Simulation summary

Crystal  Space group  Case  Theory  Remark  Result
amorphous InGaZnO4 of low density (5.53 g/cm³)  -  O atom (bonded to 1 Ga and 3 Zn; 3.80 Å from the defect) at an O vacancy (charge 0; the missing O was bonded to 1 In, 1 Ga and 1 Zn; nearest metals Zn at 2.2 Å, In at 2.2 Å, Ga at 2.6 Å, Zn at 3.2 Å and Zn at 3.3 Å)  DFT-r2SCAN  such values missed their lab check; a learned potential made the glass; it may ionize in a larger cell  NQCC C_Q for ¹⁷O 1.50 MHz; quadrupolar asymmetry parameter η_Q 0.52
rock-salt MgO with 4 Be for Mg in 16 formula units  -  one quasi-random cell, (001) film clamped to the lattice of NbN, space group P1, pseudocubic axes a ≤ b  DFT-PBEsol  not checked against measurements; the rock-salt cell is far from its ideal form  a-axis lattice constant 4.369 Å; b-axis length 4.375 Å; unit cell parameter c 3.946 Å; cell volume per formula unit 18.85 Å3; maximum deviation from 90° of the angles between lattice vectors 1.4 °
the aqueous cleavage of the Si-O bond of Si(CH3)(OH)2-OSiH3 (a cluster model of a low-k organosilicate) by H3PO4  -  3 further explicit waters, etchant at 1 mol/L, associative path  ωB97M-V/C-PCM//B3LYP-D4  this method missed its lab check; the change with temperature is unreliable  lg(k/s⁻¹) per bond from Eyring theory at 80 °C and c(etchant) = 1 mol/L -1.7; lg(k/s⁻¹) per bond from Eyring theory at 160 °C and c(etchant) = 1 mol/L -1.0
interstitial F at the (211) twin boundary in θ-CuAl2  -  1.36 solute atoms per nm²  r2SCAN + Landauer transport  this method missed its lab check on pure metals' clean boundaries; may include another fault beside the boundary; may not be converged  impurity-induced excess boundary resistance (resistance × area) 0.048 fΩ m²; resistance–area product (RA) 0.962 fΩ m²; average probability of electron reflection 47.8 %; Landauer–Büttiker conductance per unit area 0.4970 ×10¹⁵ S/m²
hydrogenated amorphous silicon carbonitride (SiCN:H) with 21% H (modelled as Si46N32C26H28)  -  reaction Si-C + HF → Si-F + H-C of one molecule with one Si-C bond, at one 1.96 Å bond picked for a low transition state, with the attacked Si bonded to 1 N and 3 C, and the leaving C to 4 Si at angles of 85°, 110° and 132° to the bond, at the transition state  r2SCAN+rVV10  the glass is a bond-switching model  partial charge of the attacked silicon from Bader analysis 2.77 e; leaving C Bader charge -2.40 e; AIM charge on the fluorine atom from the reactant molecule -0.80 e; transferred-H Bader charge 0.34 e
the gas-phase dissociation IrCp(CO)(OH2) → IrCp(OH2) + CO  -  -  PBE0-D3(BJ)//ωB97X-D3(BJ)  not checked against measurements; a ground state's spin is unsure  BDE at 0 K 3.04 eV
cyclo[CCCHCHCHCH](ads) → CCHCHCHCHC(ads) on Ru(10-11)  -  -  harmonic transition-state theory on RPBE//rev-vdW-DF2  -  log₁₀ of the forward rate constant k_f (s⁻¹) at 200 °C 0.2; log₁₀ of the forward rate constant k_f (s⁻¹) at 300 °C 2.6; log₁₀ of the forward rate constant k_f (s⁻¹) at 400 °C 4.2; log10 of the reverse rate constant in s⁻¹ at 300 °C -3.1
Al(C2H5)2Cl on the Al/Ir-terminated (110) surface of IrAl  -  -  detailed balance with unit sticking on r2SCAN+rVV10//rev-vdW-DF2  the same calculation in rev-vdW-DF2 missed its lab check on binding energies  log10 k_des (s⁻¹) at 200 °C -5.9; log10 k_des (s⁻¹) at 300 °C -1.6; log10 k_des (s⁻¹) at 400 °C 1.4
unsupported 4-cation-layer ZrO2 (100) slab cleaved from the centrosymmetric orthorhombic Pbcn phase  -  indexed on a 5.0 × 5.6 × 5.2 Å cell, bare  one-shot HSE06 on r2SCAN+rVV10 orbitals and geometries  not checked against measurements; the Pbcn crystal isn't quite a minimum; the film left that phase as it relaxed, and what it became depends on the search  surface excess energy per unit area relative to the parent crystal, averaged over both sides 1.497 J/m²; energy with respect to the bulk monoclinic (P21/c) phase 788.6 meV per cation
amorphous InGaO_x (In/Ga = 2/1)  -  O atom (bonded to 4 In; 2.98 Å from the defect) at interstitial H (charge -1; as H on metal; nearest metals In at 1.9 Å, In at 2.0 Å, In at 2.4 Å, Ga at 2.7 Å and Ga at 3.2 Å)  DFT-r2SCAN  not checked against measurements; a learned potential made the glass; usually not the lowest form at this charge; without the cell's charged background, about 0.2 eV higher per unit of positive charge; with the core hole its sign may differ  initial-state contribution to the O 1s binding energy shift from the average over O atoms in the defect-free film -0.43 eV; initial-state chemical shift of the O 1s XPS binding energy from the same atom's defect-free value -0.25 eV
gas-phase reaction MnCp(CO)2(NH3) → MnCp(CO)(NH3) + CO  -  -  a collision-limit estimate on CCSD(T)//PBE0-D3(BJ)  not checked against measurements; a ground state's spin is unsure; a large T1 diagnostic  log10 of an upper bound on the high-pressure rate constant in s⁻¹ at 200 °C -0.4; log10 of an upper bound on the high-pressure rate constant in s⁻¹ at 300 °C 3.1; log10 of an upper bound on the high-pressure rate constant in s⁻¹ at 400 °C 5.5
amorphous Ga2O3  -  Ga atom (neighbours O at 1.81, 1.90, 1.92 and 2.03 Å; nearest metal Ga at 2.84 Å; 2.18 Å from the defect) at an O vacancy holding one H (charge 0; as H on metal; the missing O was bonded to 2 Ga; nearest metals Ga at 1.2 Å, Ga at 2.2 Å, Ga at 3.2 Å, Ga at 3.5 Å and Ga at 3.5 Å)  LAK on r2SCAN geometries  not checked against measurements; a learned potential made the glass; the isotropic part lacks core polarization; this form is never the stable one in HSE06  ⁶⁹Ga isotropic hyperfine coupling constant 183 MHz; principal hyperfine parameter A_ii(⁶⁹Ga), smallest by absolute value 167 MHz; principal ⁶⁹Ga hyperfine coupling constant of intermediate magnitude 170 MHz; largest-magnitude ⁶⁹Ga A-tensor principal component 211 MHz
gas-phase reaction Ir(allyl)(cod) + NH3 → Ir(NH2)(cod) + propene  -  cod: 1,5-cyclooctadiene  ωB97M-V//PBE0-D3(BJ)  not checked against measurements; a species has a lower, rearranged form  heat of reaction at 298 K (ΔH, negative if exothermic) 108.8 kJ mol⁻¹; Gibbs free energy of reaction at 298 K and 1 bar 95 kJ mol⁻¹; Gibbs free energy of reaction at 500 K and 1 bar 86 kJ mol⁻¹; Gibbs free energy of reaction at 700 K and 1 bar 78 kJ mol⁻¹
β-Si3N4  -  Ir_i center, net spin 1 μB at charge -2 and 0 μB at charge -3, in a metastable form at charge -2  DD-r2SCAN  one charge is never the lowest (negative U); such barriers missed their lab check, and real ones can be far lower  classical barrier to electron trapping by the defect in charge state -2, from configuration-coordinate curves 0.31 eV; non-radiative electron-capture barrier by Marcus theory, starting from charge state -2 0.29 eV; Marcus barrier for hole capture in charge state -3 2.11 eV
dimerized Si(100) (2×1) fully covered by OH/H pairs, one per dimer, with the OH groups in line along one side of the row  -  C atom (in a molecule with no bond to the surface; bonded to 3 H and O) of intact adsorbed MeOH, coverage 0.85 per nm²  r2SCAN ΔSCF on r2SCAN+rVV10 geometries  not checked against measurements  C 1s CLS (reference: C bonded to 3 H and O in gas-phase MeOH) -1.64 eV; initial-state part of the C 1s shift (relative to C bonded to 3 H and O in gaseous MeOH) 0.06 eV; final-state (screening) part of the C 1s shift (relative to C bonded to 3 H and O in gaseous MeOH) -1.70 eV
dangling bond on an N atom bonded to two Si, near Si3N4/polar-Al0.25Ga0.75N interfaces  -  3.3 Å into the amorphous Si3N4 from interface 2, the N face, (000-1), of Al0.25Ga0.75N against Si3N4, total charge 0, reaction: N• + H2 → N-H + H  DFT-r2SCAN  one path at one site in one model; the released atom ends up bonded, not free; more than one step, with one saddle converged; the reactants have a lower arrangement; not checked against measurements  E_a (forward) 0.39 eV
Co(CO)4⁻ formation through loss of neutral SiCl3 in DEA to gaseous Co(SiCl3)(CO)4  -  -  ωB97M-V//ωB97X-D3(BJ)  not checked against measurements; far from the other functionals; the double hybrid and the other functionals disagree  0 K thermochemical threshold energy 0.28 eV
aqueous cleavage of the Si-H bond of Si(SiH3)(PH2)(OH)-H (a cluster model of silicon with phosphorus) by HF  -  3 further explicit waters, etchant at 1 mol/L, associative path  LC-ωPBE-D3(BJ)/SMD//B3LYP-D4  this method missed its lab check  Gibbs free energy barrier at 25 °C (largest rise from the reactants or any preceding minimum) 68.3 kJ mol⁻¹; lg(k/s⁻¹) per bond from Eyring theory at 25 °C and c(etchant) = 1 mol/L 0.8
4H-SiC  -  As_Si-B_Si, in its lowest form at each charge  DD-r2SCAN  not checked against measurements  relaxation volume of the defect with charge 0 -4.5 Å3; rate of change of formation energy with (001) in-plane biaxial tensile strain at charge 0 123 meV/%; lowest slope of formation energy vs. tensile strain among defect orientations, uniaxial stress along [100], charge 0 49 meV/%; dE_f/dε for uniaxial stress ∥ [100] (ε > 0 in tension, q = 0, max. over orientations) 50 meV/%
an O vacancy near the interface of amorphous Al2O3 on amorphous InGaZnO4  -  2.4 Å into the amorphous InGaZnO4 from interface 1, total charge 0, reaction: the O vacancy + H2 → 2 H on its cations  DFT-HSE06  one path at one site in one model; the reactants have a lower arrangement; not checked against measurements  E_a (forward) 0.04 eV; total-energy change from initial to final state -1.46 eV
w-AlN with 8.33% B on the cation sublattice, ordered as complete columns parallel to c  -  stress-free, Al44B4N48 cell, single domain  DFT-PBEsol  not checked against measurements  elastic stiffness coefficient c11 (Voigt notation) 396 GPa; elastic stiffness coefficient c12 (Voigt notation) 141 GPa; elastic stiffness coefficient c13 (Voigt notation) 113 GPa; elastic stiffness coefficient c33 (Voigt notation) 363 GPa; elastic stiffness coefficient c44 (Voigt notation) 119 GPa
CH3I* → CH3* + I* on Si-terminated TiSi(210) (b < c < a)  -  -  harmonic transition-state theory on r2SCAN+rVV10//rev-vdW-DF2  the same calculation in rev-vdW-DF2 missed its lab check on barriers  log₁₀ of the forward rate constant k_f (s⁻¹) at 200 °C 3.9; log₁₀ of the forward rate constant k_f (s⁻¹) at 300 °C 5.4; log₁₀ of the forward rate constant k_f (s⁻¹) at 400 °C 6.4; common logarithm of the rate constant of the back reaction in s⁻¹ per site, at 300 °C and unit coverages -2.2; log10 of the reaction probability per incident gas molecule at 300 °C -1.9
amorphous HfO2 with 6.7 OH per nm²  -  reaction O-H* + HfCp(NMe2)3 → O-Hf(C5H5)(NMe2)2* + HNMe2 (HfCp(NMe2)3 = (cyclopentadienyl)tris(dimethylamido)hafnium) at a full inhibitor layer of methanesulfonic acid (bound by MeSO3H + OH* → CH3SO3* + H2O; 4.2 per nm²), less one molecule per cell,, 1.19 nm² cell  HSE06-D3(BJ)//r2SCAN+rVV10  not checked against measurements; one patch of a glass that a learned potential made; the reference layer relaxed to a lower form  ΔE_r for non-interacting reactants going to non-interacting products 0.28 eV
Au  Fm-3m  self-supporting film (orientation (111), thickness 0.48 nm), 2 atomic layers  PBEsol on rescaled r2SCAN geometries  this method missed its lab check on elements' work functions  work function 5.51 eV